Calculated properties

Within r2SCAN+rVV10, the reaction [C4H9S]* + HfCp2Me2 → Me* + [C4H9S]Hf(C5H5)2Me (HfCp2Me2 = bis(cyclopentadienyl)dimethylhafnium) at a full inhibitor layer of butanethiol (bound by BuSH + OH* → C4H9S* + H2O; 3.3 per nm²), less one molecule per cell, on amorphous HfO2 film surface with an areal OH density of 6.7/nm² (cell footprint 1.19 nm²) (remark: not checked against measurements; an unconfirmed saddle; one patch of a glass that a learned potential made) is found to have an ETS relative to the separated reactants of 0.37 eV and a surface reaction barrier starting from the adsorbed state of 1.18 eV.
Within HSE06, V_Si-O_i in beta-Si3N4 (charge -3, spin 1/2, about Cs symmetry, nucleus: N with 2 Si at 1.61 to 1.62 Å, 3.65 Å from the atom with the most spin) is found to have a smallest-magnitude principal value of the ¹⁴N hyperfine tensor of 4.81 MHz, an intermediate-magnitude principal value of the ¹⁴N hyperfine tensor of 4.83 MHz, a ¹⁴N HFC tensor principal value of greatest magnitude of 7.51 MHz and a core-polarization correction to the ¹⁴N Fermi-contact hyperfine coupling of -0.71 MHz.
O interstitial defect in a low-density amorphous InGaZnO4 network (4.75 g cm⁻³) (Fermi energy at the conduction band edge, ½O2 reference, site relaxing to an O–O peroxide dimer in the 0 charge state, with Ga at 1.91 Å and Zn at 2.03 Å on one end, Ga at 1.89 Å and Zn at 2.20 Å on the other) was studied in HISS (remark: a learned potential made the glass; not checked against measurements, and a related check on crystals missed; one site in one model), where its E_f (q = 0) equals 0.91 eV and its E_f (q = -2) equals -1.71 eV.
substitutional N on the O site in amorphous In-Ga-O (In:Ga = 1:2) (O site with d(O–Ga) = 1.78 Å and d(O–In) = 2.05, 2.12 Å in the defect-free cell) was studied in HSE06 (remark: a learned potential made the glass; not checked against measurements, and a related check on crystals missed; the RPA puts such levels lower in energy; one site in one model; includes a lasting rearrangement of the glass), where its (+/−) thermodynamic transition level below the conduction band edge equals 1.22 eV.
Within ωB97M-V//r2SCAN+rVV10, the B2H6 adsorption complex on Si0.5Ge0.5(100)-(2x1) at an hydrogen coverage of one atom per dimer atom (molecular adsorption, coverage 0.82 nm⁻²) (remark: not checked against measurements; one random arrangement of the alloy) is found to have an E_ads (negative for stable adsorption) of -0.27 eV.
a single Ir adatom on a pseudomorphic Rh monolayer on Ir(111) was studied in transition-state theory on r2SCAN+rVV10 (remark: not checked against measurements; the program warned about an electronic state; the added element's arrangement is assumed), where its single-path hopping rate in the most favourable direction at 25 °C equals 9.7e+07 s⁻¹, its single-path hopping rate in the most favourable direction at 100 °C equals 7e+08 s⁻¹, its single-path hopping rate in the most favourable direction at 250 °C equals 6.7e+09 s⁻¹ and its single-path hopping rate in the most favourable direction at 400 °C equals 2.3e+10 s⁻¹.
dual cation-doped m-Hf0.5Zr0.5O2 (P21/c) with Al on 6.25% and Sc on 6.25% of cation sites and charge-compensating vacancies on 3.12% of O sites (cell and ions relaxed to zero stress, single Hf14Zr14Al2Sc2O62 SQS cell) was studied in r2SCAN+rVV10, where its average low-frequency dielectric constant at constant strain equals 18.2, its lowest principal clamped static permittivity ε^S equals 15.4, its intermediate principal value of the clamped static dielectric tensor equals 18.8 and its highest principal component of the static clamped-strain permittivity equals 20.4.
An O atom (bonded to 1 In and 2 Ga; to 2 In and 1 Ga without the defect; 2.91 Å from the defect) at interstitial H (charge -1; as a hydroxyl; nearest metals In at 2.6 Å, In at 2.6 Å, In at 2.7 Å, Ga at 2.8 Å and Ga at 2.9 Å) in non-crystalline In-Ga oxide of metal composition In:Ga = 3:1 was studied in HSE06 on r2SCAN geometries (remark: such values missed their lab check; a learned potential made the glass; it may ionize in a larger cell; metals trap two of the electrons, and in HSE06 such forms are almost never as stable as charge +1), where its nuclear quadrupole coupling constant C_Q of ¹⁷O equals 5.24 MHz.
Within r²SCAN, a Ga atom (bonded to 5 O; to 4 O without the defect; 3.64 Å from the defect) at an O vacancy holding one H (charge -1; as H on metal; the missing O was bonded to 2 Ga and 1 Zn; nearest metals Ga at 1.7 Å, Zn at 1.8 Å, Ga at 2.5 Å, Zn at 3.1 Å and Zn at 3.3 Å) in non-crystalline Ga-Zn oxide of metal composition Ga:Zn = 1:5 (remark: not checked against measurements; a learned potential made the glass; metals trap two of the electrons, and in HSE06 such forms are almost never as stable as charge +1; without the cell's charged background, about 0.2 eV higher per unit of positive charge; with the core hole its sign may differ) is found to have an initial-state Ga 1s core-level binding energy shift relative to the Ga average in the defect-free film of -0.08 eV and a change in the atom's initial-state Ga 1s binding energy on introducing the defect of -0.32 eV.
Within ωB97X-D3(BJ), gaseous Bi(OMe)2 (name: dimethoxobismuth) is found to have a bismuth–oxygen distance (centre to ligand) of 2.055 Å and a θ(O–Bi–O) of 96 °.
Within r2SCAN+rVV10, POCl3 adsorbed on hydroxylated α-Al2O3(0001), with 15.3 bridging OH per nm² (coverage 0.73 per nm², intact) is found to have a Bader charge on the adsorbate (net, positive for electron loss) of 0.00 e and a vacuum level shift upon adsorption of -0.08 eV.
Within transition-state theory on r2SCAN+rVV10, bis(cyclopentadienyl)dimethylhafnium adsorbed on a full inhibitor layer of butylphosphonic acid (bound by BuPO3H2 + OH* → PC4H10O3* + H2O; 3.4 per nm²) on amorphous SiO2 with 4.1 OH per nm² (1.45 nm² cell) (remark: not checked against measurements; one patch of a glass that a learned potential made; the slab has a lower form; with estimated vibrations) is found to have an Arrhenius activation energy of molecular desorption at 250 °C of 0.61 eV, a log10(ν_des / s⁻¹) for desorption of the intact molecule at 250 °C of 17.8, a log10(k_des/s⁻¹) for molecular desorption at 150 °C of 10.5, a log10(k_des/s⁻¹) for molecular desorption at 250 °C of 11.9 and a log10(k_des/s⁻¹) for molecular desorption at 350 °C of 12.8.